We ran B3LYP-D4/C-PCM on the intermediate in the aqueous cleavage of the Si-As bond of SiH2(OH)-AsH2 (a cluster model of arsenic-doped silicon) by HF (3 further explicit waters, etchant at 1 mol/L, associative path; at this point: adduct) and found that its Si-As distance (bond to the leaving group) is 2.531 Å, its Si-F distance (new bond) is 1.772 Å and its angle between the new bond and the bond to the leaving group is 180 degrees.
We ran r2SCAN on r2SCAN+rVV10 geometries on a C atom (bonded to 2 H, N and C) of intact adsorbed BuNH2 on bare TiN(100) (coverage 0.86 per nm²) (remark: the hole is probably overscreened in this small cell) and found that its Bader charge of C (with the core hole, counting its charge) is -0.80 e and its adsorbate's gain of Bader electrons with the core hole (which overstates the charge transfer) is 0.65.
We ran B2GP-PLYP-D3(BJ)//ωB97X-D3(BJ) on the reaction BCl(AsH3)(g) + e⁻ → B(AsH3)(g) + Cl⁻(g) (remark: not checked against measurements; the neutral has a lower form) and found that its thermochemical threshold energy at 0 K is 1.46 eV.
We ran r2SCAN meta-GGA on diffusion of the interstitial H along the (114)[1-10] symmetric tilt grain boundary in C11b WSi2 (remark: not checked against measurements) and found that its segregation energy from the same defect in bulk WSi2 (negative if bound) is -1.04 eV.
When gaseous triazole (name: 1,2,4-triazole) is calculated with binary-encounter-Bethe (BEB) theory on Hartree-Fock orbitals with an ωB97M-V threshold (remark: not checked against measurements), the electron-impact ionization rate coefficient (Maxwellian electrons, kT = 2 eV) is 1.5e-16 m³/s, the electron-impact ionization rate coefficient (Maxwellian electrons, kT = 3 eV) is 1.4e-15 m³/s, the electron-impact ionization rate coefficient (Maxwellian electrons, kT = 5 eV) is 9.4e-15 m³/s and the electron-impact ionization rate coefficient (Maxwellian electrons, kT = 10 eV) is 5.3e-14 m³/s.
When the gas-phase dissociation CH2SH⁻ → H2CS + H⁻ (parent molecule: sulfanylmethyl radical) is calculated with ωB97M-V//ωB97X-D3(BJ) (remark: not checked against measurements), the dissociation energy at 0 K is 1.66 eV.
We ran r2SCAN+rVV10//rev-vdW-DF2 on Nb3Cl7 (space group Cmce) (remark: not checked against measurements) and found that its energy of formation is -1.60 eV per atom.
When an O atom (bonded to 1 Si at 1.62 Å and 1 Al at 1.75 Å with an angle of 125°; 0.9 Å into the amorphous SiO2 from the interface at the metal face (0001) of Al0.25Ga0.75N) in a stack of SiO2 on the polar faces of Al0.25Ga0.75N is calculated with HSE06 ΔSCF (remark: atoms' shifts narrowly missed their lab check; one small model of the interface), the core-level O 1s binding-energy shift (relative to the mean line inside the amorphous SiO2) is -1.07 eV.
When the reaction O-H* + Ru(EtCp)2 → O-Ru(EtCp)* + EtCpH (Ru(EtCp)2 = bis(ethylcyclopentadienyl)ruthenium) at a full inhibitor layer of (dimethylamino)trimethylsilane (bound by SiMe3(NMe2) + H* → SiC3H9* + C2H7N; 2.8 per nm²), less one molecule per cell, on amorphous SiO2 surface with an OH density of 4.1 nm⁻² (at a gas pressure of 10 Pa, in a 1.45 nm² simulation cell) is calculated with transition-state theory on ωB97M-V//r2SCAN+rVV10 (remark: not checked against measurements; one patch of a glass that a learned potential made; the slab has a lower form; with estimated vibrations), the log10 of the net rate per site in s⁻¹, ignoring competing reactions (150 °C) is -26.3, the log10 of the net rate per site in s⁻¹, ignoring competing reactions (250 °C) is -21.9 and the log10 of the net rate per site in s⁻¹, ignoring competing reactions (350 °C) is -18.9.
When BN* on Rh(211) is calculated with rev-vdW-DF2 (remark: this method missed its lab check), the formation energy (against BH3(g), NH3(g) and H2(g)) is -1.96 eV.
We ran r2SCAN on r2SCAN+rVV10 geometries on the reaction Si-O + NH3 → Si-NH2 + H-O of one molecule with one Si-O bond in MgSiO3 in non-crystalline form (at one 1.65 Å bond chosen for a low-energy saddle point, where the Si under attack has 4 O neighbours and the leaving O has 1 Si and 2 Mg, its other bonds lying at 93° and 113° to this one) (remark: not checked against measurements; a learned potential made the glass; other bonds change too; the search is unsure in glasses with a metal) and found that its energy of the molecule beside the bond before it reacts (relative to the free gas and the empty glass) is -0.70 eV.
We ran rev-vdW-DF2 on r2SCAN+rVV10 geometries on the reaction Si-N + NH3 → Si-NH2 + H-N of one molecule with one Si-N bond in hydrogenated amorphous silicon nitride (SiN:H) with 20% H (modelled as Si44N62H26) (at one 1.72 Å bond picked as typical, with the attacked Si bonded to 4 N, and the leaving N to 3 Si at angles of 123° and 147° to the bond) (remark: not checked against measurements; the glass is a bond-switching model) and found that its energy of the molecule beside the bond before it reacts (relative to the free gas and the empty glass) is -0.10 eV.
We ran r2SCAN with semicore states on an O atom (bonded to 4 In at 2.04 to 2.30 Å) in amorphous InGaO_x (In/Ga = 3/1) (non-defective cell, melt-quench realization 4) (remark: such values missed their lab check; a learned potential made the glass) and found that its quadrupole coupling C_Q of ¹⁷O is -2.93 MHz.
We ran r2SCAN meta-GGA on a Zn atom (bonded to 4 O at 1.93 to 2.12 Å) in melt-quenched amorphous InGaZnO4 (quench rate 270 K/ps) (non-defective cell, melt-quench realization 7) (remark: such values missed their lab check; a learned potential made the glass) and found that its quadrupole coupling C_Q of ⁶⁷Zn is 26.5 MHz and its field-gradient asymmetry η is 0.60.
When self-trapped holes (a peroxide at charge +2) in amorphous In-Ga-Zn oxide (In:Ga:Zn = 1:1:2) (on atoms within a few Å of an O site at the top of the valence band, originally bonded to Zn at 1.93 Å, Zn at 1.97 Å, Zn at 1.98 Å, Zn at 2.04 Å, Fermi level at the conduction band minimum, against the perfect film) is calculated with DD-PBE0 (remark: a learned potential made the glass; not checked against measurements, and a related check on crystals missed; one site in one model), the formation energy (charge +2) is 4.35 eV.
We ran ωB97M-V/SMD//B3LYP-D4 with no outer waters on the reaction of [Fe(H2O)6]³⁺ with CH3S⁻ in water to give [Fe(CH3S)(H2O)5]²⁺ and H2O (ligand, in any protonation state: methanethiolate) (remark: this method missed its lab check; the method's mean absolute error on like measurements is 8.1 log units; a ligand is largely a radical, so the oxidation state is only formal) and found that its log10 of the binding constant at 25 °C is 28.6 and its standard Gibbs energy of reaction at 25 °C is -163.3 kJ/mol.
We ran LAK + Boltzmann transport with a constant mean free path on indium (space group I4/mmm) (structure optimized with r2SCAN) (remark: not checked against measurements) and found that its transverse orbital magnetoresistance Δρ/ρ (averaged over three axes, with field times mean free path at 100 T nm) is 0.73 %, its transverse orbital magnetoresistance Δρ/ρ (averaged over three axes, with field times mean free path at 1000 T nm) is 18 %, its longitudinal orbital magnetoresistance Δρ/ρ (averaged over three axes, with field times mean free path at 100 T nm) is 0.27 % and its longitudinal orbital magnetoresistance Δρ/ρ (averaged over three axes, with field times mean free path at 1000 T nm) is 6.4 %.
We ran optB88-vdW//rev-vdW-DF2 on the surface reaction CH3CH2CH2CH2_ads → CH3CH2CH2CH_ads + H_ads on single-crystal Ru(10-15) (remark: not checked against measurements) and found that its reaction energy (each species adsorbed separately) is -0.14 eV.
We ran ωB97M-V/SMD//B3LYP-D4 on the second transition state of F⁻ attack on the Y2O3 model cluster YCl2(H2O)-OY(OH)2(H2O) in aqueous solution (Y–O cleavage pathway) (3 further explicit waters, etchant at 1 mol/L, a path on which the metal first binds the new group; at this point: Y-O breaks) and found that its Y-O Wiberg bond order (bond to the leaving group) is 0.07, its intrinsic atomic orbital charge on the central Y is 1.26 e and its intrinsic atomic orbital charge on the leaving O is -0.88 e.
We ran HSE06 on r2SCAN+rVV10 geometries on Sr-doped rocksalt ZnO with 4.17% of the cation sites substituted (zero external stress, random alloy modelled by one Zn46Sr2O48 SQS) (remark: not checked against measurements) and found that its highest filled level relative to the wurtzite phase's (aligned at the anions) is 0.00 eV and its lowest empty level relative to the wurtzite phase's (aligned at the anions) is 0.19 eV.
When the gas-phase reaction MoF6 + SiH4 → MoHF5 + SiH3F is calculated with PBE0-D3(BJ) (remark: not checked against measurements), the reaction enthalpy at 298 K is 2.8 kJ/mol and the reaction entropy at 298 K and 1 bar is 36 J/(mol K).
We ran r2SCAN+rVV10 on antipolar orthorhombic (Pbca) HfO2 with C on 12.5% of the cation sites (stress-free, one quasi-random Hf28C4O64 cell) (remark: not checked against measurements) and found that its energy relative to the monoclinic phase is 73.4 meV per formula unit.
When the reaction Ir(MeCp)(chd)* → Ir(cyclo[CH2CHCHCHCHCH])(MeCp)* + H* on Ir(111) precovered with 5.6 NH per nm² (1.61 nm² cell, chd: 1,3-cyclohexadiene) is calculated with optB88-vdW//rev-vdW-DF2 (remark: the same calculation in rev-vdW-DF2 missed its lab check on clean surfaces' barriers; the layer has a lower arrangement that the search missed; the search may have missed a lower arrangement of the layer; it binds differently on the clean surface), the energy of the transition state less that on the clean surface, both relative to the gas is 0.95 eV.
We ran scalar-relativistic r2SCAN on a pair of neutral O and Kr atoms in vacuum (most stable electronic state found) and found that its highest occupied orbital energy (0.45 Å apart) is -4.14 eV, its highest occupied orbital energy (0.5 Å apart) is -3.83 eV, its highest occupied orbital energy (0.6 Å apart) is -4.65 eV, its highest occupied orbital energy (0.7 Å apart) is -5.24 eV, its highest occupied orbital energy (0.8 Å apart) is -4.99 eV and its highest occupied orbital energy (0.9 Å apart) is -5.07 eV.